Computed values

According to DFT-r2SCAN, Pt2Pd2Ni5(0 0 1) surface (#12) (11.0 Å film) has a net spin moment of 0.64 μB/atom.
At the DFT-HSE06 level, Mn3Ga4(0001) surface (#166) (6.5 Å film) shows a net spin moment of 1.61 μB/atom.
According to PBEsol+SOC, ZrTi3Fe2As3 (Amm2) has a net spin moment of 0.31 μB/atom.
According to DFT-PBEsol, HfTaMn2(1 1 0) surface (#123) (6.5 Å film) (remark: doubtful) has a net spin moment of 0.58 μB/atom.
At the r2SCAN+SOC level, CaMnFeGe2(1 0 0) surface (#119) (3.9 Å film) shows a net spin moment of 1.01 μB/atom.
According to HSEsol, MgMnSi (P4/nmm) (remark: doubtful: the result may owe much to the strain of another method's geometry) has a net spin moment of 1.07 μB/atom.
According to DFT-r2SCAN, ZrRuCo4 (#216) has a net spin moment of 1.29 μB/atom.
At the DFT-PBEsol level, Co4NiCu(11-20) surface (#156) (7.4 Å film) shows a net spin moment of 1.25 μB/atom.
At the WC level, Ti2Co3Ga (#164) shows a net spin moment of 0.33 μB/atom.
According to DFT-PBEsol, perovskite GdVO3(0 0 1) surface (10.5 Å film) (remark: not the ground state) has a net spin moment of 1.78 μB/atom.
According to DFT (LDA), a thin film exposing the (100) face of KMnF3 (about 9 Å thick) (remark: not the ground state) has a net spin moment of 1.00 μB/atom.
According to HSEsol, Np2Ni2In(1 0 0) surface (#127) (3.5 Å film) (remark: not the ground state) has a net spin moment of 1.72 μB/atom.